Computed values

We ran DFT-HSE06 on VCuBi2O7 (space group P-1, triclinic) and found that its theoretical electronic band gap is 0.76 eV. We ran DFT-r2SCAN on ZnIr3Fe2 (space group P4/mmm, tetragonal) and found that its C11 is 329 GPa, its C12 is 214 GPa, its C13 is 194 GPa, its C33 is 332 GPa, its C44 is 143 GPa and its C66 is 151 GPa.